First-principles data

| Compound | Symmetry | Functional | Remark | Mixing enthalpy with respect to P42/mmc CaNiO and P42/mmc CaCoO [meV per atom] |
|---|---|---|---|---|
| Ca2CoNiO2 | I-42m | TM | doubtful: it includes the strain energy of another functional's geometry | 24.18 |